First-principles data

compound	space group	case	method	remark	²⁷Al CQ [MHz]	η_EFG
α-Al2O3	R-3c	N on O's site next to a vacancy of O, charge +2, spin 1/2, about C1 symmetry, nucleus: Al with 4 O at 1.75 to 1.96 Å and 1 N at 1.86 Å, 1.86 Å from the atom with the most spin	hybrid DFT (HSE06)	the sign means little, as η is near 1	7.72	0.92